Simulation summary

| Formula | Symmetry | System | Method | Remark | Mean phonon-defect scattering rate from the force-constant change alone (2 THz) [ns⁻¹] | Mean phonon-defect scattering rate from the force-constant change alone (3 THz) [ns⁻¹] | Mean phonon-defect scattering rate from the force-constant change alone (4 THz) [ns⁻¹] | Mean phonon-defect scattering rate from the force-constant change alone (6 THz) [ns⁻¹] | Mean phonon-defect scattering rate from the force-constant change alone (8 THz) [ns⁻¹] | Mean phonon-defect scattering rate from the force-constant change alone (12 THz) [ns⁻¹] |
|---|---|---|---|---|---|---|---|---|---|---|
| 4H-silicon carbide | P6_3mc, #186 | silicon-site lanthanum (La_Si), 4H polytype, quasi-cubic (k) Si site, charge -1, no free-carrier scattering, 1e20 defects/cm³ | HSE06 (partly with r2SCAN force constants) + T-matrix and Boltzmann transport | the same calculation in r2SCAN missed its lab check on dopants that give free carriers; the defect's scattering is probably a little low; from a small supercell, whose images affect the defect strongly | 1.0 | 7.7 | 68 | 260 | 130 | 67 |